First-principles data

[GGA-PBEsol] In2Te3 in Cm, Se substituting for Te (3-fold site), 1 in 21: substitution energy = -0.3 eV
[r²SCAN+rVV10] ZrSnS2Se2 in P-1, triclinic, Ga_Sn center, 1 out of 4: substitution energy = 0.5 eV
[GGA-PBEsol] RaAs3 in C2/m, Rb substituting for Ra, 1 in 8: substitution energy = 1.3 eV
[HSE] L12 TiPt3 in Pm-3m, Sn substituting for Pt, 1 in 24: substitution energy = 2.4 eV